DFT results

amorphous SiO2 with 4.1 OH per nm², etch step (*O)2SiF2 + HF(g) → (*O)SiF3 + *OH (HF breaking the Si-O back bond, with a neighbouring group of the surface as the proton's relay; once the site has reacted with 1 HF), at a site where one Si atom starts bonded to F at 1.57, F at 1.57, O at 1.61, O at 1.61 Å, 1.45 nm² cell by rev-vdW-DF2//r²SCAN+rVV10 (remark: not checked against measurements; one patch of a glass that a learned potential made; one site of one small amorphous model; the surface is metastable, as it has a lower form) → initial-state adsorption energy E_ads (negative values indicate binding) -0.73 eV, reaction energy with the separated reactants as the zero of energy -0.52 eV
Si(100)-(2×1):OH,H (1 OH + 1 H per dimer, all OH on one side of the row), reaction O-H* + SiH2Cl2 → O-SiH2Cl* + HCl (first ligand exchange), 1.18 nm² cell by HSE06-D3(BJ)//r²SCAN+rVV10 with a ωB97M-V cluster correction (remark: not checked against measurements) → initial-state adsorption energy ΔE_ads (negative if energetically favourable) -0.56 eV, net energy change from isolated reactants to isolated products -0.49 eV, reaction energy ΔE from non-interacting reactants to adsorbed products, desorption not included -0.71 eV, desorption energy E_des of the gaseous product 0.22 eV
amorphous Si3N4 with 4.3 NH2 and 4.3 NH per nm², etch step (*N)2(*NH)SiF + HF(g) → (*N)2SiF2 + *NH2 (HF breaking the Si-N back bond (to *NH)), at the Si that starts bonded to F at 1.61, N at 1.70, N at 1.78 and N at 1.82 Å, whose 1.70 Å bond breaks, 1.16 nm² cell by r²SCAN+rVV10 (remark: not checked against measurements; one patch of a glass that a learned potential made; one site of one small amorphous model; the surface is metastable, as it has a lower form) → binding energy of the reactant to the surface (negative if bound) -0.62 eV
H-covered Ge(110), reaction SiCl2(g) + H* → SiHCl2* (insertion in a surface bond) at a surface Ge atom, 1.36 nm² cell by ωB97M-V//r²SCAN+rVV10 (remark: not checked against measurements) → binding energy before reaction (negative if bound) -0.41 eV, reaction energy with the separated reactants as the zero of energy, to the product -1.88 eV
F-terminated Si0.5Ge0.5(100)-(2×1) with one F per dimer atom, etch step (*Ge)2(*GeF)SiF + HF(g) → (*Ge)(*GeF)SiF2 + *GeH (HF breaking the Si-Ge back bond), at the Si that starts bonded to F at 1.59, Ge at 2.38, Ge at 2.38 and Ge at 2.46 Å, whose 2.38 Å bond breaks, 1.22 nm² cell by HSE06-D3(BJ)//r²SCAN+rVV10 with a ωB97M-V cluster correction (remark: not checked against measurements; one random arrangement of the alloy) → binding energy of the reactant to the surface (negative if bound) -0.52 eV, product energy minus the sum of the isolated reactant energies -0.73 eV